DFT results

| crystal | system | method | remark | E(parent bulk) − E(monoclinic P21/c bulk) [meV per cation] |
|---|---|---|---|---|
| substrate-free HfO2 film 5 cation layers thick, cut parallel to the (001) plane of the tetragonal P42/nmc crystal | orientation given in the axes of a 3.6 × 3.6 × 5.2 Å cell, both faces clean | r2SCAN on r2SCAN+rVV10 geometries | not checked against measurements | 147.5 |
| unsupported 8-cation-layer (101) slab cleaved from ferroelectric o-Hf0.5Zr0.5O2 (Pca21) | polarization along c, Hf and Zr on alternating planes, (1×2) surface cell of 74 Å² with 1 OH⁻ bound to the positive side and 1 H⁺ to the negative side | r2SCAN on r2SCAN+rVV10 geometries | not checked against measurements | 54.6 |
| unsupported 2-cation-layer (001) slab cleaved from ferroelectric o-ZrO2 (Pca21) | P ∥ c, OH⁻(ads) on the P+ face and H⁺(ads) on the P− face, 1 of each per 27 Å² cell | LDA on r2SCAN+rVV10 geometries | not checked against measurements | 40.1 |